Computed values

We ran r2SCAN+rVV10 on the reaction N-WF3(NH2)2* + NH3 → N-WF2(NH2)3* + HF (co-reactant's ligand exchange; following N-H* + WF6 → N-WF5* + HF and then N-WF5* + NH3 → N-WF4(NH2)* + HF and then N-WF4(NH2)* + NH3 → N-WF3(NH2)2* + HF; the grafted W is bonded to one N of the surface; one surface proton has also moved) on β-Si3N4(0001) with 6.0 NH2 and 6.0 NH per nm² (1.50 nm² cell) (remark: includes a rearrangement of the surface; other bonds change too) and found that its ZPE correction to E_ads (before reaction) is 0.22 eV.

When the reaction AlH(CH3)2* → Al(CH3)2* + H* on Al-terminated θ-CuAl2(001) precovered with 2.2 hfac per nm² (1.83 nm² cell, hfac: hexafluoroacetylacetonate) is calculated with RPBE//rev-vdW-DF2 (remark: the layer has a lower arrangement that the search missed; counts from the reactant's rearranged layer; the search may have missed a lower arrangement of the layer), the transition-state energy relative to the gas-phase reactant is 0.27 eV.